Formula  Symmetry  Theory  Total magnetic moment per atom [Bohr magnetons per atom]
AlFe₂Ir₂Ti₂Zn  P4̄m2  r2SCAN  0.17
Li4CaCu3F12  Im-3  r2SCAN  0.15
Ag₂CoCuO₄  P2/m  r2SCAN+U  0.00
Ge₂TiY₂  P4/mbm  r2SCAN  0.00
Fe6O5F7  P1  r2SCAN+U  0.06
CuMg30VO32  P4/mmm  r2SCAN+U  0.03
Bi₂F₁₁Hf  Ibam  r2SCAN  0.00
CoTi₈V₂  C2/m  r2SCAN  0.00
Ag₂F₅  C2/c  r2SCAN  0.00
Br₆InTiV  C2  r2SCAN+U+rVV10  0.44
Fe6CoPt  R-3m  r2SCAN  2.40
Cs₂H₆Mn  P6₃mc  r2SCAN  0.33
Mn₃Mo₁₃  Amm2  r2SCAN  0.12
RuTe₆Ti₃  R3̄  r2SCAN  0.19
CeTl2Sn  P4/mmm  r2SCAN  0.00
CrInLa₃S₇  P1  r2SCAN  0.00
Br₅LiPa  C2/c  r2SCAN+rVV10  0.00
EuFe2AsN  Cmcm  r2SCAN  0.00
Yb(OH)2Cl  P21/m  r2SCAN+rVV10  0.00
In₂NiSr₆  P2₁/c  r2SCAN  0.03
C₂CrNaO₆  R3̄  r2SCAN+U  0.30
Al₂Ta₂Ti₅  C2/m  r2SCAN  0.00
NpTe2I2  C2/m  r2SCAN+rVV10  0.00
MgMnO₄Zn₂  I4̄2m  r2SCAN+U  0.00